orthorhombic SnGeSi2O8 [Pmmm] (uniaxial ε_[010] = +1.5%, ε⊥ = 0) was studied in DFT (PBEsol), where its mean distance to the nearest neighbour equals 1.844 Å, its shortest distance from Ge to its first shell of neighbours equals 1.916 Å and its longest distance from Ge to its first shell of neighbours equals 1.978 Å.

LiBiO3 [R-3] (on the lattice of LiNbO3) was studied in DFT (PBE), where its mean distance to the nearest neighbour equals 2.022 Å and its mean distance from the Bi site to its 3 nearest neighbours equals 2.063 Å.